Calculated properties

With HSE06, we obtain for GaHg2AgTe4 [I-42m] an electron effective mass of 0.04 m_e.